First-principles data

Calculations on an O atom (bonded to 1 In, 1 Ga and 2 Zn; to 1 In and 3 Zn without the defect; 3.43 Å from the defect) at an O vacancy holding one H (charge +1; as H on metal; the missing O was bonded to 4 Zn; nearest metals Zn at 1.9 Å, Zn at 1.9 Å, Zn at 1.9 Å, Zn at 2.2 Å and Ga at 3.4 Å) in amorphous mixed oxide of indium, gallium and zinc in the atomic proportions 5:1:6 with r2SCAN (remark: not checked against measurements; a learned potential made the glass; without the cell's charged background, about 0.2 eV higher per unit of positive charge; with the core hole its sign may differ) yield an initial-state oxygen 1s core-electron binding energy minus its mean value in the film without defects of -0.31 eV and a ΔE$_B$(O 1s, initial state) with respect to the same site in the defect-free cell of 0.30 eV.